Calculated properties

Compound; Space group; Case; Theory; Remark; Result
N1 Ti1; No. 225; periodically ordered alloy containing 1 Ir_Ti per 8 Ti lattice sites, neutral Ti7IrN8 cell of symmetry Fm-3m, in tension along [100], other stresses relaxed; DFT (r2SCAN); -; "d(Ir–N) of the most stretched bond at tensile strain ε = 10% 2.659 Å; d(Ir–N) of the most stretched bond at tensile strain ε = 12.5% 2.733 Å; d(Ir–N) of the most stretched bond at tensile strain ε = 15% 2.805 Å; d(Ir–N) of the most stretched bond at tensile strain ε = 17.5% 2.873 Å; d(Ir–N) of the most stretched bond at tensile strain ε = 20% 2.939 Å; d(Ir–N) of the most stretched bond at tensile strain ε = 22.5% 3.003 Å"
a-InGaO (In:Ga = 1:1); -; "Ga atom (bonded to 4 O; 2.70 Å from the defect) at an O vacancy holding two H (charge 0; as two H on metals; the missing O was bonded to 2 In and 1 Ga; nearest metals Ga at 1.7 Å, In at 2.2 Å, In at 2.2 Å, In at 3.6 Å and Ga at 3.7 Å)"; HSE06 on r²SCAN geometries; "such values missed their lab check; a learned potential made the glass"; C_Q (e²qQ/h) of ⁷¹Ga -19.2 MHz
bulk SiGe (F-43m) in which V substitutes for 6.25% of the Si (N_V = 1.5×10²¹ cm⁻³); -; ordered alloy phase, periodic dopants in the neutral charge state, undoped r2SCAN lattice vectors, spin-orbit effects omitted; HSE06 on r²SCAN geometries; "not checked against measurements; its carriers are neither clearly free nor bound; the valence band edge is ill-defined"; "mean energy of the majority-spin V d level in the valence band above the valence band edge -1.05 eV; bottom of the majority-spin V d level in the valence band (above the valence band edge) -1.07 eV; upper edge of the majority-spin V d band in the valence band, relative to the VBM -1.02 eV; occupation of the majority-spin V d level in the valence band 100 %; share on V of the majority-spin V d level in the valence band 39 %"
zb-Al0.67Sc0.33N:Mg,Si with Mg on 8.33% and Si on 8.33% of cation sites; -; zero stress, one Al24Sc16Si4Mg4N48 special quasirandom structure (SQS); HSE06 on r²SCAN+rVV10 geometries; this method missed its lab check; calculated band gap Eg (counting any defect levels) 3.40 eV
ordered Ga0.875Al0.125As; No. 216; Pd dopant on an Al site (Pd_Al), ordered alloy, chemical potentials referenced to the elemental phases; r²SCAN with HSE06 band edges; not checked against measurements; "defect formation energy with EF halfway between the VBM and CBM 2.37 eV; energetically most favorable charge state, Fermi level halfway between VBM and CBM -1 e"
trigonal YOF; -; Au at an interstitial site (Au_i); hybrid DFT (HSE06); "a lower state may be missing; spin-orbit coupling matters here, and is left out; less sure for a partly filled d or f shell; a charge may not be stable; the carriers may be the host's own; the host's gap may be too narrow; this method missed its lab check"; "(4+/3+) transition level above the valence band 0.29 eV; (4+/3+) transition level below the conduction band 6.35 eV"
a-GaZnO (Ga:Zn = 2:1); -; "O atom (bonded to 2 Ga and 1 Zn; 3.33 Å from the defect) at an O vacancy (charge 0; the missing O was bonded to 2 Ga and 1 Zn; nearest metals Ga at 1.6 Å, Zn at 1.8 Å, Ga at 2.3 Å, Ga at 2.5 Å and Zn at 3.4 Å)"; DFT (r2SCAN); "not checked against measurements; a learned potential made the glass; with the core hole its sign may differ"; "initial-state chemical shift of the O 1s binding energy from its mean in the defect-free film 0.06 eV; initial-state oxygen 1s core-electron binding energy minus that of the same atom without the defect -0.19 eV"
Ta-for-W substitution at the (114)[1-10] symmetric tilt grain boundary in WSi2 with the C11b structure; -; W substitutional site, 1.1 Å off the boundary plane, 1 solute/0.82 nm²; DFT (r2SCAN); not checked against measurements; segregation energy relative to a substitutional site in bulk WSi2 (negative = favorable segregation) 0.05 eV
a-InZnO (In:Zn = 1:1); -; "Zn atom (neighbours O at 1.92, 1.96 and 1.97 Å; H at 1.73 Å; nearest metal Zn at 2.86 Å; 1.73 Å from the defect) at interstitial H (charge -1; as H on metal; nearest metals Zn at 1.7 Å, In at 1.9 Å, Zn at 2.9 Å, Zn at 3.3 Å and Zn at 3.4 Å)"; HSE06 on r²SCAN geometries; "such values missed their lab check; a learned potential made the glass; usually not the lowest form at this charge; includes a lasting rearrangement of the glass"; "⁶⁷Zn NQCC (C_Q) 14.1 MHz; electric field gradient asymmetry parameter 0.86"
transition structure for formation of BH3 and SiH3Br via gas-phase ligand exchange of BH2Br with SiH4; -; singlet reaction channel; ωB97X-D3(BJ); -; "imaginary frequency ν‡ (absolute value) 314 1/cm; B–Si bond length (additional bond between the reactants) 2.38 Å; Mayer bond order of the additional B–Si bond between the two reactants 0.26; sum of Hirshfeld charges on the atoms of the first reactant -0.11 e"
SiO2/Si(001) (model 3); -; "O atom (bonded to 2 Si at 1.62 to 1.65 Å with an angle of 134°; 3.0 Å from the defect's centre; 1.3 Å into the amorphous SiO2 from the interface) at a Si dangling bond (backed by three Si, a centre of the Pb family) with B in place of the Si (charge 0; 1.2 Å into the Si from the interface) in a stack"; HSE06 ΔSCF; "atoms' shifts narrowly missed their lab check; one small model of the interface"; O 1s core-electron binding energy shift (ΔCEBE), zeroed at the interior average of the amorphous SiO2 film without the defect -0.80 eV
SiH2I2* dissociation to SiH2I* + I* over I-precovered (5.6 nm⁻²), Si-terminated tetragonal MoSi2(112); -; periodic surface cell of 1.24 square nanometres; RPBE//rev-vdW-DF2; "not checked against measurements; the surface itself rearranges; the layer rearranges into a higher form than its reference, and a lower one may exist; an adsorbed state may be short-lived; the search may have missed a lower arrangement of the layer"; ΔrE for separately adsorbed species 1.95 eV
a bilayer of SnSSe (S-Sn-Se from the bottom) on GaSe with its upper layer shifted 1/6 of the cell's long diagonal from AbbA AcB stacking; -; sites lettered from the bottom, anions in capitals, strained to a common lattice, AbbA BaC is at 1/3; r²SCAN+rVV10; not checked against measurements; "energy with respect to the AbbA BaC stacking configuration 47.21 meV per unit cell; d_int (distance between the layers' facing atomic planes) 3.570 Å; electrostatic potential difference (vacuum above minus vacuum below) 264.9 mV"
surface reaction Al(N(CH3)2)2(ads) + RuCl2(CO)3(ads) → Al(N(CH3)2)2Cl(ads) + RuCl(CO)3(ads) on Al/Ru-terminated RuAl(110); -; -; optB88-vdW//rev-vdW-DF2; "the same calculation in rev-vdW-DF2 missed its lab check; the barrier may be too low, as DFT didn't follow the whole path"; ETS − EIS, with the reactants adsorbed separately as the initial state 0.39 eV
HfS2 (P-3m1) with Cl on 5.56% of the S sites (1.7×10²¹ cm⁻³); -; bulk layered crystal, periodic array of neutral dopants, at the undoped r2SCAN+rVV10 lattice, no spin-orbit coupling; r²SCAN on r²SCAN+rVV10 geometries; the same calculation in HSE06 missed its lab check; calculated energy gap change due to doping, between the band edges of host character 0.124 eV
zinc-blende Si0.5Ge0.5; -; Cr dopant on a Si site (Cr_Si), an ordered alloy, charge 0, spin 1, about Td symmetry, nucleus: Si with 4 Ge at 2.39 to 2.40 Å, 3.92 Å from the atom with the most spin, mean of 12 alike; DD-PBE0 on HSE06 geometries; "may be spin-contaminated; the isotropic part lacks core polarization"; "isotropic ²⁹Si hyperfine parameter A_iso -7.99 MHz; axial component b of the ²⁹Si hyperfine tensor (A∥ = a + 2b) 0.46 MHz"
GaSb (F-43m) with Be on 6.25% of the Ga sites (1.1×10²¹ cm⁻³); -; periodic array of neutral dopants, at the undoped r2SCAN+rVV10 lattice, no spin-orbit coupling; DFT (r2SCAN); not checked against measurements; "band velocity at the Fermi surface normalized to the undoped band's (corrected for the dopant array's band folding) 0.99; Bloch character of the unfolded band at the Fermi energy 99 %; Be-derived fraction of the band at the Fermi level EF 1.2 %; pre-doping band weight on the replaced atom at EF 1.5 %"
TaP; I41md; free-standing 2.85 nm thick (001) film, 20 atomic layers, unlike faces with the top one Ta-terminated, 300 K, current along the less conductive in-plane <100> axis; DFT (r2SCAN); "not checked against measurements; magnetic here, unlike the bulk, perhaps spuriously; functionals differ widely on its moments"; "Sharvin conductance per unit width 7.69 G₀/nm; ballistic conductance per unit cross-sectional area 0.209 ×10¹⁵ S/m²; per-area ballistic conductance ratio (G/A)/(G/A)_bulk 4.10; σ/σ_bulk (same constant τ) 2.85; majority-spin ballistic conductance fraction G_maj/(G_maj + G_min) 50 %"
tetragonal SrTiO3; I4/mcm; Mo on Ti's site, net spin 1 μB at charge +1 and 2 μB at charge 0; HSE06 + one-dimensional multiphonon theory; "the carrier changes its orbital on the way; depends on the cell's size; may include a distortion of the host itself; such values missed their lab check badly, and real capture can be far faster"; "direct multiphonon electron capture cross-section at 300 K, charge state +1 1.1e-14 cm²; direct multiphonon electron capture cross-section at 450 K, charge state +1 8.9e-15 cm²; direct multiphonon rate coefficient for electron capture at T = 300 K into the defect with initial charge q = +1 1.3e-07 cm³/s; activation energy of the electron capture cross-section near 300 K, charge state +1 -0.02 eV"
amorphous In-Zn oxide (In:Zn = 2:1); -; "O atom (bonded to 3 In and 1 Zn; 3.91 Å from the defect) at interstitial H (charge +1; as a hydroxyl; nearest metals Zn at 2.4 Å, Zn at 2.5 Å, In at 2.6 Å, Zn at 2.6 Å and Zn at 3.0 Å)"; HSE06 on r²SCAN geometries; "such values missed their lab check; a learned potential made the glass"; ¹⁷O quadrupole coupling C_Q (eQV_zz/h) -2.53 MHz
hydroxylated α-Al2O3(0001) with 15.3 bridging OH/nm²; -; "reaction O-AlMe(OiPr)* + OH → O-Al(OH)(OiPr)* + Me (ligand's substitution by a radical; following O-H* + AlMe2(OiPr) → O-AlMe(OiPr)* + CH4; the grafted Al is bonded to one O and one OH of the surface), 1.37 nm² simulation cell"; r²SCAN+rVV10; "not checked against measurements; no saddle was found"; "activation energy from the start of the reaction path 0.00 eV; overall reaction barrier, maximum energy rise from any state to a subsequent state, including product desorption 0.28 eV"
clean Cu(100) surface after uptake of 1.0 F atoms/nm²; -; reaction 1/2 F2(g) → F(surface), in-plane supercell area: 1.01 nm2; RPBE//r²SCAN+rVV10; r2SCAN+rVV10 missed its lab check; mean energy of reaction for building up this coverage from zero -2.67 eV
bixbyite In2O3; No. 206; Al–Mo defect pair (Al_In–Mo_In), charge +1, spin 1, on the In site with 6 O at a mean 2.18 Å and the In site with 6 O at a mean 2.19 Å, about C1 symmetry, nucleus: In with 6 O at 2.11 to 2.28 Å, 3.37 Å from the atom with the most spin; hybrid DFT (HSE06); -; "NQCC of ¹¹⁵In -97.4 MHz; asymmetry parameter η 0.87; Voronoi atomic spin population ρ 0.005 electrons; site-projected net spin of s character (PAW sphere) 0.005 electrons; p-projected spin magnetization within the atom's PAW sphere 0.002 electrons"
non-crystalline As2Se3; -; reaction As-Se + HCl → As-Cl + H-Se of one molecule with one As-Se bond, single typical site: bond length 2.42 Å, As under attack with 3 Se neighbors, departing Se with 2 As neighbors and a bond angle of 100°; r²SCAN+rVV10; a learned potential made the glass; "ΔZPE of the pre-reaction complex (vs. free molecule + bare glass) 0.04 eV; ZPE-corrected minus uncorrected reaction energy (both measured from the free gas and the empty glass) 0.05 eV"